| Formula | Symmetry | Case | Functional | Average DOS within approximately ±0.4 eV of the Fermi level [states/eV per atom] |
|---|---|---|---|---|
| NbSn3S5Se3 | #8 | pressurized to 2 GPa | hybrid DFT (HSE06) | 0.232 |
| Zr2Ti2Fe2As3 | #38 | - | DFT (r2SCAN) | 0.834 |